Fe5Ti (No. 216) (pressurized to 5 GPa) was studied in r²SCAN (remark: doubtful), where its net magnetization equals 1.92 Bohr magnetons per atom. PtMn (Pm-3m) was studied in r2SCAN-L (remark: not the ground state), where its net magnetization equals 2.26 Bohr magnetons per atom.